{"compound": "SiCl3N(C(CH3)(NCH3))(CH3) at the Co/Si-terminated CoSi2(110) surface", "method": "rev-vdW-DF2", "remark": "this method missed its lab check; a lower, chelated state may have been missed", "binding energy to the surface (negative if bound) [eV]": -0.73, "E_form relative to CH4, NH3, SiH4, HCl and H2 gases [eV]": 0.73}
{"compound": "(CH3)3CNH2 adsorbed at Ru(0001) with 3.1 nm⁻² of pre-adsorbed Me-amd", "system": "1.59 nm² cell, Me-amd: N,N'-dimethylacetamidinate", "method": "optB88-vdW//rev-vdW-DF2", "remark": "the same calculation in rev-vdW-DF2 missed its lab check on clean surfaces", "binding energy to the surface (negative if bound) [eV]": -0.52}
{"compound": "MoCl5 adsorbed on a freestanding MoS2 monolayer with one S vacancy per 16 top-layer S sites", "system": "molecular adsorption, coverage 0.72 nm⁻²", "method": "r2SCAN+rVV10", "remark": "not checked against measurements; the gap nearly closes, so it's sensitive to the cell and method; at best metastable, as a reacted form is lower in r2SCAN+rVV10", "ΔE_ads (negative means binding) [eV]": -0.59}
{"compound": "SiH3CH3 adsorbed on the Br-precovered (6.4 nm⁻²), Si-terminated (112) surface of tetragonal WSi2", "system": "1.24 nm² of surface per periodic cell", "method": "RPBE//rev-vdW-DF2", "remark": "the same calculation in rev-vdW-DF2 missed its lab check on clean surfaces; the surface itself rearranges; the layer has a lower arrangement that the search missed", "binding energy to the surface (negative if bound) [eV]": 0.14, "change in adsorbate binding energy from the clean surface (positive = weakened, negative = strengthened) [eV]": -0.01}
{"compound": "Ir(EtCp)(CO)2 adsorbed on Ir(111) precovered with 1.9 (EtCp) per nm²", "system": "1.61 nm² of surface per periodic cell", "method": "RPBE//rev-vdW-DF2", "remark": "the same calculation in rev-vdW-DF2 missed its lab check on clean surfaces; an adsorbate's ring lies on the surface, and has nearly left its metal", "binding energy to the surface (negative if bound) [eV]": 0.22, "change in adsorbate binding energy from the clean surface (positive = weakened, negative = strengthened) [eV]": 1.31}
{"compound": "Ru(tmm)(CO)3 adsorbed on Al-terminated RuAl(100) precovered with 3.1 CH3CH(CH2)CH3 per nm²", "system": "1.61 nm² cell, tmm: trimethylenemethane", "method": "optB88-vdW//rev-vdW-DF2", "remark": "the same calculation in rev-vdW-DF2 missed its lab check on clean surfaces", "binding energy to the surface (negative if bound) [eV]": -1.37, "change in adsorbate binding energy from the clean surface (positive = weakened, negative = strengthened) [eV]": 0.34}
{"compound": "octafluorocyclobutane adsorbed on hydroxylated β-Ga2O3(010), with 5.8 terminal OH and 5.8 bridging OH per nm²", "system": "molecular adsorption, coverage 0.73 nm⁻²", "method": "RPBE-D3//r2SCAN+rVV10", "remark": "not checked against measurements", "ΔE_ads (negative means binding) [eV]": -0.27}
{"compound": "SiH3Cl(ads) on NiSi2(111) (Si-term., 1.7 PF3/nm² preadsorbed)", "system": "1.15 nm² of surface per periodic cell", "method": "RPBE//rev-vdW-DF2", "remark": "the same calculation in rev-vdW-DF2 missed its lab check on clean surfaces", "binding energy to the surface (negative if bound) [eV]": 0.17, "change in adsorbate binding energy from the clean surface (positive = weakened, negative = strengthened) [eV]": 0.02}